First-principles data

Calculations on the reaction O2* → 2 O* on Ni-terminated δ-Ni2Si(100) (axes b < a < c) with harmonic transition-state theory on optB88-vdW//rev-vdW-DF2 (remark: the same calculation in rev-vdW-DF2 missed its lab check on barriers; it probably has a faster way to split) yield a log10 of the forward rate constant in s⁻¹ (200 °C) of 12.3, a log10 of the forward rate constant in s⁻¹ (300 °C) of 12.5, a log10 of the forward rate constant in s⁻¹ (400 °C) of 12.6, a log10 of the backward rate constant in s⁻¹ (300 °C, per site at unit coverages) of -18.8 and a log10 of the reaction probability per collision from the gas (300 °C) of 0.0. Calculations on the reaction Ta(NH)Br* → Ta(NH)* + Br* on N-terminated ε-TaN(10-11) with harmonic transition-state theory on optB88-vdW//rev-vdW-DF2 (remark: the same calculation in rev-vdW-DF2 missed its lab check on barriers) yield a log10 of the forward rate constant in s⁻¹ (200 °C) of 7.7, a log10 of the forward rate constant in s⁻¹ (300 °C) of 8.5, a log10 of the forward rate constant in s⁻¹ (400 °C) of 9.1 and a log10 of the backward rate constant in s⁻¹ (300 °C, per site at unit coverages) of 9.7. Calculations on the reaction [C4H11O3Si]* + Ru(tmm)(CO)3 → [C4H11O3Si]Ru(tmm)(CO)2* + CO (Ru(tmm)(CO)3 = tricarbonyl(trimethylenemethane)ruthenium) at a full inhibitor layer of butyltrihydroxysilane (bound by Si(nBu)(OH)3 → SiC4H11O3* + ½ H2; 5.6 per nm²), less one molecule per cell, on bare TiN(100) (1.78 nm² cell) with rev-vdW-DF2//r²SCAN+rVV10 (remark: not checked against measurements; from a constrained structure, not a true saddle) yield a transition-state energy (relative to the separated reactants) of 3.82 eV and an activation barrier (from the adsorbed state) of 4.37 eV. Calculations on the transition state in the aqueous cleavage of the Hf-O bond of Hf(OH)3-OY(OH)2(H2O) (a cluster model of doped or mixed HfO2) by water (3 further explicit waters, in pure water, hydrolysis; at this point: Hf-O breaks) with ωB97M-V/SMD//B3LYP-D4 yield a Hf-O Wiberg bond order (bond to the leaving group) of 0.06, an intrinsic atomic orbital charge on the central Hf of 1.76 e and an intrinsic atomic orbital charge on the leaving O of -0.87 e.